First-principles data

r²SCAN run on Bi1.5La0.5O2Te (I4/mmm), statistically disordered mixed crystal finished: ΔHf = -1.53 eV atom⁻¹
r²SCAN run on Se3V2 (P21/m) finished: ΔHf = -0.99 eV atom⁻¹
r²SCAN run on sodium gallium hydride (Cmcm) finished: ΔHf = -0.17 eV atom⁻¹
r²SCAN+U run on CaNi0.5Fe0.5Si2O6 (C2/c), statistically disordered mixed crystal finished: ΔHf = -2.90 eV atom⁻¹
r²SCAN run on Ti4CN3 (R-3m) finished: ΔHf = -1.72 eV atom⁻¹
r²SCAN run on Al0.108Ga0.892P (F-43m), statistically disordered mixed crystal finished: ΔHf = -0.55 eV atom⁻¹
r²SCAN+rVV10 run on In0.633Ru0.367Sb (F-43m), statistically disordered mixed crystal (remark: The cell didn't keep the structure that is given, since its atoms moved up to 1.9 Å from their sites and it was strained by 8%, so its values are those of a distorted form) finished: ΔHf = 0.03 eV atom⁻¹
r²SCAN run on O23Rb6Si10 (Amm2) finished: ΔHf = -2.83 eV atom⁻¹